{"formula": "BN", "sg": "F-43m", "case": "Si on N's site, charge +2, 3 unpaired electrons, no free-carrier scattering", "xc": "HSE06 (partly with r2SCAN force constants) + T-matrix and Boltzmann transport", "remark": "the same calculation in r2SCAN missed its lab check on dopants that give free carriers; the defect's scattering is probably a little low; leaves out scattering by the defect's spin or reorientation; from a small supercell, whose images affect the defect strongly", "lattice thermal conductivity at 300 K (1e17 defects/cm³) [W/(m K)]": 902, "lattice thermal conductivity at 300 K (1e18 defects/cm³) [W/(m K)]": 880, "lattice thermal conductivity at 300 K (1e19 defects/cm³) [W/(m K)]": 752, "lattice thermal conductivity at 300 K (1e20 defects/cm³) [W/(m K)]": 439, "lattice thermal conductivity at 300 K (1e21 defects/cm³) [W/(m K)]": 182}
{"formula": "initially bare wurtzite ZnO(10-10), after adsorbing 4.5 HCl per nm²", "case": "1.34 nm² cell", "xc": "r2SCAN+rVV10", "number of broken back bonds in the cell": 0.0}
{"formula": "1T-HfS2", "case": "Sn-on-Hf substitution (Sn_Hf)", "xc": "DD-RSH-CAM", "distance from the Sn atom to its nearest neighbour, S (charge 0) [Å]": 2.54, "displacement of the Sn atom from the lattice site (charge 0) [Å]": 0.00, "distance from the Sn atom to its nearest neighbour, S (charge -1) [Å]": 2.57, "displacement of the Sn atom from the lattice site (charge -1) [Å]": 0.00, "distance from the Sn atom to its nearest neighbour, S (charge -2) [Å]": 2.61, "displacement of the Sn atom from the lattice site (charge -2) [Å]": 0.03}
{"formula": "C-doped tetragonal ZrO2 (P42/nmc) with 6.25% of the cation sites substituted", "case": "zero stress, one Zr30C2O64 special quasirandom structure (SQS)", "xc": "HSE06 on r2SCAN+rVV10 geometries", "remark": "not checked against measurements; the tetragonal cell is distorted, and is tetragonal only on average", "calculated band gap (counting any defect levels) [eV]": 5.58}